DFT results

Within DFT (r2SCAN), TiAlPbLaO6 (P42/mmc, tetragonal) ((001)-plane biaxial strain: -1%) is found to have an a-axis length of 5.391 Å, a c lattice constant of 7.854 Å, a density of 7.522 g/cm^3, an average nearest-neighbour interatomic distance of 2.066 Å, a shortest Ti–neighbor distance in the first coordination shell of 1.928 Å and a longest Ti bond length in the first coordination shell of 1.964 Å.